| Compound | Case | Functional | Remark | Lowest principal value of the elastic dipole (positive if it expands the crystal) (charge -2, Fermi level at the valence band top) [eV] | Middle principal value of the elastic dipole (positive if it expands the crystal) (charge -2, Fermi level at the valence band top) [eV] | Highest principal value of the elastic dipole (positive if it expands the crystal) (charge -2, Fermi level at the valence band top) [eV] |
|---|---|---|---|---|---|---|
| monoclinic HfO2 | (N_O–Sc_Hf) defect complex, lowest-energy configuration for each charge state | DD-r²SCAN | the pair may not be bound; not checked against measurements | 1.3 | 3.9 | 12.2 |